DFT results

PdHfSi(010) surface (space group Pnma), slab thickness = 5.8 Å by CHGNet 0.3.0 (machine-learned potential) -> γ_surf 1.25 J m-2
In2Bi (space group P-6m2), (11-20) surface, 10.9 Å film by GGA-PBE -> γ_surf 0.32 J m-2
L11 CuPt(112̄0) surface, slab thickness = 6.8 Å by GGA-PBE -> γ_surf 1.87 J m-2
NiAs-type chromium(II) telluride(112̄0) surface, slab thickness = 8.2 Å by GGA-PBEsol (remark: doubtful: it includes the strain energy of another functional's geometry) -> γ_surf 0.64 J m-2
MgSr₂B₂O₆(100) surface (space group C2/m), slab thickness = 8.0 Å by r2SCAN+rVV10 (remark: doubtful: it includes the strain energy of another functional's geometry) -> γ_surf 1.20 J m-2
SrSnN2 (space group P4/nmm), (100) surface, 4.0 Å film by TPSS (remark: doubtful: it includes the strain energy of another functional's geometry) -> γ_surf 0.78 J m-2
Fe₂MoHfSb₂(112̄0) surface (space group R3m), slab thickness = 6.3 Å by GGA-PBEsol (remark: doubtful) -> γ_surf 2.12 J m-2
Sn₄Pt(001) surface (space group Ccce), slab thickness = 6.4 Å by r2SCAN+SOC (remark: doubtful: it includes the strain energy of another functional's geometry) -> γ_surf 0.64 J m-2
B1 cadmium(II) oxide(001) surface, slab thickness = 11.9 Å by GGA-PBE -> γ_surf 0.54 J m-2; vs measured: CdO (Fm-3m): mean surface energy = 0.5 J/m² (rough surface enthalpy from heat of dissolution of powder, heat of solution calorimetry)
ordered Mg₀.₆Zn₀.₄O(001) surface (space group Immm), slab thickness = 15.0 Å by PBE+D3(BJ) (remark: doubtful: it includes the strain energy of another functional's geometry) -> γ_surf 2.54 J m-2
Ga₂InAs₃(100) surface (space group I4̄m2), slab thickness = 6.2 Å by r2SCAN meta-GGA -> γ_surf 0.69 J m-2
Ta2NbP3 (space group Amm2), (010) surface, 4.9 Å film by GGA-PBEsol (remark: doubtful: the cell's symmetry or starting geometry may have kept it from a lower structure) -> γ_surf 2.61 J m-2